Relaxed structures from a DFT study of Ga on Mg's site next to Na on Mg's site in MgO (Fm-3m)

They can include metastable forms and reference structures, such as a clean host or a free molecule. Learned potentials proposed many of the starting structures, and made any amorphous part.

A periodic cell (GaMg78NaO80, charge -2), relaxed in r2SCAN:
160
Lattice="4.2038 8.4076 -8.4076 8.4076 8.4076 4.2038 8.4076 -8.4076 4.2038" pbc="T T T"
O 8.406 4.206 -6.304
Mg 4.209 6.318 -6.319
O 6.305 6.29 -6.288
Mg 6.3 8.408 -6.281
O 8.451 8.408 -6.258
O 8.406 12.609 -6.304
O 8.381 2.122 -4.207
Mg 10.522 2.089 -4.212
O 12.61 2.314 -4.203
Mg 4.196 4.2 -4.196
O 6.302 4.204 -4.201
Mg 8.404 4.204 -4.206
O 10.489 4.228 -4.205
O 4.201 6.287 -4.177
Mg 6.298 6.303 -4.201
O 8.403 6.304 -4.201
Mg 10.5 6.306 -4.205
O 6.321 8.408 -4.174
Mg 8.407 8.408 -4.199
O 10.518 8.408 -4.198
O 8.403 10.511 -4.201
Mg 10.5 10.509 -4.205
O 10.489 12.587 -4.205
O 12.61 14.501 -4.203
Mg 6.321 0 -2.099
O 8.389 0 -2.086
Mg 10.53 0 -2.128
Mg 4.183 2.081 -2.091
O 6.318 2.114 -2.1
Mg 8.411 2.1 -2.111
O 10.51 2.1 -2.107
Mg 12.616 2.089 -2.115
O 14.713 2.118 -2.084
O 2.1 2.215 -2.1
O 4.215 4.213 -2.098
Mg 6.305 4.201 -2.1
O 8.408 4.199 -2.105
Mg 10.516 4.205 -2.106
O 12.611 4.231 -2.08
Mg 14.706 4.204 -2.104
O 6.307 6.302 -2.103
Mg 8.412 6.297 -2.105
O 10.511 6.298 -2.116
Mg 12.606 6.313 -2.088
O 14.709 6.31 -2.099
Mg 16.812 6.303 -2.097
Mg 6.307 8.408 -2.102
O 8.403 8.408 -2.122
Mg 10.518 8.408 -2.118
O 12.627 8.408 -2.114
Mg 14.706 8.408 -2.104
Mg 8.412 10.519 -2.105
O 10.511 10.517 -2.116
Mg 12.606 10.502 -2.088
O 14.709 10.505 -2.099
Mg 16.812 10.512 -2.097
Mg 10.516 12.611 -2.106
O 12.611 12.585 -2.08
Mg 14.706 12.611 -2.104
O 12.61 0 -1.889
Mg 8.427 8.408 -0.052
O 10.522 8.408 -0.123
O 10.509 -4.189 -0.012
Mg 6.31 -2.109 -0.003
O 8.41 -2.098 -0.006
Mg 10.515 -2.097 -0.006
Mg 4.255 0 -0.01
O 6.328 0 0.019
Mg 8.41 0 -0.004
O 10.486 0 0.022
Mg 2.1 2.082 -0.012
O 4.232 2.125 0.006
Mg 6.31 2.11 -0.003
O 8.41 2.098 -0.006
Mg 10.515 2.097 -0.006
O 12.609 2.12 0.027
Mg 14.706 2.105 0.003
Mg 4.204 4.204 0.001
O 6.309 4.207 -0.001
Mg 8.414 4.202 -0.001
O 10.509 4.189 -0.012
Mg 12.604 4.207 0.008
O 14.71 4.204 0.003
Mg 16.812 4.204 -0.003
Mg 6.314 6.314 0.003
O 8.408 6.282 -0.028
Mg 10.504 6.325 0.021
O 12.611 6.307 0.006
Mg 14.703 6.3 0.007
O 16.789 6.285 -0.003
Mg 18.93 6.319 -0.008
Mg 12.591 8.408 0.027
O 14.711 8.408 -0.013
Mg 16.755 8.408 -0.005
O 18.703 8.408 -0.006
Mg 10.504 10.49 0.021
O 12.611 10.508 0.006
Mg 14.703 10.515 0.007
O 2.315 0 0.144
Mg 12.606 0 0.06
O 8.267 8.408 1.887
Mg 6.31 -4.204 2.105
O 8.397 -4.163 2.081
Mg 10.504 -4.189 2.107
Mg 4.199 -2.094 2.098
O 6.308 -2.098 2.104
Mg 8.405 -2.096 2.092
O 10.508 -2.093 2.105
Mg 12.614 -2.112 2.109
Mg 6.308 0 2.111
O 8.405 0 2.108
Mg 10.501 0 2.104
O 12.6 0 2.108
Mg 4.199 2.094 2.098
O 6.308 2.098 2.104
Mg 8.405 2.096 2.092
O 10.508 2.093 2.105
Mg 12.614 2.112 2.109
O 14.715 2.106 2.101
Mg 6.31 4.204 2.105
O 8.397 4.163 2.081
Mg 10.504 4.189 2.107
O 12.622 4.195 2.106
Mg 14.712 4.207 2.104
O 16.816 4.208 2.098
O 10.508 6.192 2.104
O 6.289 6.29 2.099
Mg 8.422 6.326 2.103
Mg 12.591 6.326 2.112
O 14.725 6.293 2.104
Mg 16.818 6.308 2.093
O 18.918 6.308 2.097
Na 10.496 8.408 2.118
O 12.735 8.408 2.098
Ga 8.468 8.408 4.142
O 10.529 -4.163 4.217
Mg 8.411 -4.142 4.201
O 8.408 -2.084 4.203
Mg 10.517 -2.096 4.209
O 12.612 -2.1 4.203
Mg 8.409 0 4.206
O 10.507 0 4.197
Mg 12.61 0 4.198
O 14.673 0 4.157
O 8.408 2.084 4.203
Mg 10.517 2.097 4.209
O 12.612 2.1 4.203
Mg 14.721 2.094 4.207
O 16.815 2.126 4.176
Mg 8.411 4.142 4.201
O 10.529 4.163 4.217
Mg 12.612 4.204 4.205
O 14.716 4.2 4.203
Mg 16.822 4.205 4.203
Mg 10.507 6.326 4.192
O 12.639 6.283 4.21
O 12.581 0 6.278
Mg 14.691 0 6.306
O 14.697 2.118 6.302
Mg 16.829 2.082 6.307
